Simulation summary

| formula | symmetry | method | result |
|---|---|---|---|
| Rb2Ga2Si3O10 | C2 | r2SCAN | Si 3p PDOS per atom integrated over occupied states 0.9; occupied Si 3p band centre relative to the VBM -3.81 eV; O 2p PDOS per atom integrated over occupied states 5.1; occupied O 2p band centre relative to the VBM -2.07 eV |
| Hf$_2$P$_2$O$_{12}$S | Cc, monoclinic | r2SCAN | O 2p PDOS per atom integrated over occupied states 5.0; occupied O 2p band centre relative to the VBM -2.93 eV |
| ReNb$_3$Ta$_4$ | P4/mmm, tetragonal | r2SCAN | Ta 5d PDOS per atom integrated over occupied states 3.9; occupied Ta 5d band center relative to the Fermi level -1.92 eV; Nb 4d PDOS per atom integrated over occupied states 4.3; occupied Nb 4d band center relative to the Fermi level -1.73 eV; Re 5d PDOS per atom integrated over occupied states 6.0; occupied Re 5d band center relative to the Fermi level -2.58 eV |
| ikunolite (Bi$_4$S$_3$) | - | r2SCAN+rVV10 | Bi 6s PDOS per atom integrated over occupied states 1.9; occupied Bi 6s band center relative to the Fermi level -10.96 eV; Bi 6p PDOS per atom integrated over occupied states 2.6; S 3p PDOS per atom integrated over occupied states 4.6; occupied S 3p band center relative to the Fermi level -3.79 eV |
| Heusler Co2FeSn | Fm-3m | r2SCAN | Sn 5p PDOS per atom integrated over occupied states 3.3; occupied Sn 5p band center relative to the Fermi level -4.57 eV |
| C$_{12}$H$_{14}$CuN$_4$O$_5$ | C2, monoclinic | r2SCAN+rVV10 | Cu 3d PDOS per atom integrated over occupied states 9.3; occupied Cu 3d band centre relative to the VBM -1.94 eV; C 2p PDOS per atom integrated over occupied states 2.6; occupied C 2p band centre relative to the VBM -5.50 eV; O 2p PDOS per atom integrated over occupied states 4.8; occupied O 2p band centre relative to the VBM -4.21 eV |
| CuAg$_6$S$_4$ | C2, monoclinic | r2SCAN | Ag 4d PDOS per atom integrated over occupied states 9.8; occupied Ag 4d band center relative to the Fermi level -3.85 eV; Cu 3d PDOS per atom integrated over occupied states 9.7; occupied Cu 3d band center relative to the Fermi level -2.34 eV; S 3p PDOS per atom integrated over occupied states 4.9; occupied S 3p band center relative to the Fermi level -3.26 eV |
| CaCuS$_2$SeY | Cmcm, #63 | r2SCAN | Y 4d PDOS per atom integrated over occupied states 1.9; Cu 3d PDOS per atom integrated over occupied states 9.7; occupied Cu 3d band centre relative to the VBM -2.01 eV; Se 4p PDOS per atom integrated over occupied states 5.0; occupied Se 4p band centre relative to the VBM -2.99 eV; S 3p PDOS per atom integrated over occupied states 5.0 |
| Ni$_3$ScGe$_2$ | P6$_3$/mmc, hexagonal | r2SCAN | Sc 3d PDOS per atom integrated over occupied states 1.9; occupied Sc 3d band center relative to the Fermi level -2.29 eV; Ni 3d PDOS per atom integrated over occupied states 8.9; occupied Ni 3d band center relative to the Fermi level -2.13 eV; Ge 4s PDOS per atom integrated over occupied states 1.5; occupied Ge 4s band center relative to the Fermi level -9.56 eV |
| Ca3BiTe | Cmce | r2SCAN+rVV10 | Bi 6s PDOS per atom integrated over occupied states 1.8; occupied Bi 6s band centre relative to the VBM -10.78 eV; Bi 6p PDOS per atom integrated over occupied states 4.9; occupied Bi 6p band centre relative to the VBM -2.15 eV; Te 5s PDOS per atom integrated over occupied states 1.9; occupied Te 5s band centre relative to the VBM -12.21 eV |
| PtFeMo$_3$N | P2$_1$3, cubic | r2SCAN | Mo 4d PDOS per atom integrated over occupied states 5.0; occupied Mo 4d band center relative to the Fermi level -3.04 eV; Fe 3d PDOS per atom integrated over occupied states 6.5; occupied Fe 3d band center relative to the Fermi level -3.17 eV; Pt 5d PDOS per atom integrated over occupied states 8.8; occupied Pt 5d band center relative to the Fermi level -4.30 eV |
| In$_6$BaBr$_8$ | P$\bar{3}$, trigonal | r2SCAN+rVV10 | Ba 5p PDOS per atom integrated over occupied states 6.0; occupied Ba 5p band centre relative to the VBM -13.16 eV; In 5s PDOS per atom integrated over occupied states 1.8; occupied In 5s band centre relative to the VBM -2.88 eV; In 5p PDOS per atom integrated over occupied states 1.0; Br 4p PDOS per atom integrated over occupied states 5.4 |
| ordered Cd$_{0.75}$Zn$_{0.25}$Te | I$\bar{4}$2m, tetragonal | r2SCAN+rVV10 | Cd 4d PDOS per atom integrated over occupied states 10; occupied Cd 4d band centre relative to the VBM -8.35 eV; Zn 3d PDOS per atom integrated over occupied states 10; occupied Zn 3d band centre relative to the VBM -6.75 eV; Te 5s PDOS per atom integrated over occupied states 1.9; occupied Te 5s band centre relative to the VBM -10.88 eV |
| In$_{11}$Te$_{16}$ | P$\bar{4}$m2, tetragonal | r2SCAN+rVV10 | In 5s PDOS per atom integrated over occupied states 1.1; occupied In 5s band center relative to the Fermi level -6.38 eV; In 5p PDOS per atom integrated over occupied states 1.8; Te 5s PDOS per atom integrated over occupied states 1.7; occupied Te 5s band center relative to the Fermi level -11.42 eV; Te 5p PDOS per atom integrated over occupied states 4.3 |
| C24H12B2N4O4 | P-1 | r2SCAN+rVV10 | O 2p PDOS per atom integrated over occupied states 4.6; occupied O 2p band centre relative to the VBM -5.17 eV; N 2p PDOS per atom integrated over occupied states 3.5; occupied N 2p band centre relative to the VBM -3.67 eV |
| C$_9$H$_4$CoN$_2$O$_4$ | P2$_1$/c, monoclinic | r2SCAN+rVV10 | Co 3d PDOS per atom integrated over occupied states 7.2; occupied Co 3d band centre relative to the VBM -1.94 eV; C 2p PDOS per atom integrated over occupied states 2.3; occupied C 2p band centre relative to the VBM -5.70 eV; O 2p PDOS per atom integrated over occupied states 4.7; occupied O 2p band centre relative to the VBM -4.47 eV |
| Zn$_2$Ni$_3$ | Fdd2, orthorhombic | r2SCAN | Ni 3d PDOS per atom integrated over occupied states 9.0; occupied Ni 3d band center relative to the Fermi level -1.68 eV; Zn 3d PDOS per atom integrated over occupied states 10; occupied Zn 3d band center relative to the Fermi level -7.39 eV |
| AgSF | P$\bar{1}$, triclinic | r2SCAN | Ag 4d PDOS per atom integrated over occupied states 9.7; occupied Ag 4d band center relative to the Fermi level -3.13 eV; S 3p PDOS per atom integrated over occupied states 3.9; occupied S 3p band center relative to the Fermi level -4.39 eV; F 2p PDOS per atom integrated over occupied states 5.7; occupied F 2p band center relative to the Fermi level -3.35 eV |
| Sc2Ru4Ga3 | C2/m | r2SCAN | Ga 4p PDOS per atom integrated over occupied states 2.2; occupied Ga 4p band center relative to the Fermi level -3.17 eV |
| Mo$_5$W$_2$V | I4/mmm, tetragonal | r2SCAN | V 3d PDOS per atom integrated over occupied states 3.8; occupied V 3d band center relative to the Fermi level -1.92 eV; W 5d PDOS per atom integrated over occupied states 4.8; occupied W 5d band center relative to the Fermi level -2.98 eV; Mo 4d PDOS per atom integrated over occupied states 5.2; occupied Mo 4d band center relative to the Fermi level -2.83 eV |
| Al$_3$CuZr$_{12}$ | P4/mmm, tetragonal | r2SCAN | Zr 4d PDOS per atom integrated over occupied states 3.1; occupied Zr 4d band center relative to the Fermi level -1.49 eV; Cu 3d PDOS per atom integrated over occupied states 9.6; occupied Cu 3d band center relative to the Fermi level -2.79 eV; Al 3p PDOS per atom integrated over occupied states 2.4; occupied Al 3p band center relative to the Fermi level -2.22 eV |
| Sr2Cu4Sb3As | P-4m2 | r2SCAN | Cu 3d PDOS per atom integrated over occupied states 9.8; occupied Cu 3d band center relative to the Fermi level -3.14 eV; Sb 5s PDOS per atom integrated over occupied states 1.7; occupied Sb 5s band center relative to the Fermi level -9.70 eV; Sb 5p PDOS per atom integrated over occupied states 4.2; occupied Sb 5p band center relative to the Fermi level -3.11 eV |
| InIrLa$_2$C | P4/mmm, tetragonal | r2SCAN | La 5d PDOS per atom integrated over occupied states 2.0; occupied La 5d band center relative to the Fermi level -2.57 eV; La 4f PDOS per atom integrated over occupied states 0.2; occupied La 4f band center relative to the Fermi level -1.68 eV; Ir 5d PDOS per atom integrated over occupied states 7.6; occupied Ir 5d band center relative to the Fermi level -3.05 eV |
| Nb$_5$ZrC$_4$ | C2/m, monoclinic | r2SCAN | Zr 4d PDOS per atom integrated over occupied states 2.9; Nb 4d PDOS per atom integrated over occupied states 4.0; occupied Nb 4d band center relative to the Fermi level -2.82 eV; C 2p PDOS per atom integrated over occupied states 3.2; occupied C 2p band center relative to the Fermi level -4.03 eV |